First-principles data

According to GGA-PBE, VW4 (Fmmm) has a volume of 15.6 Å³ per atom.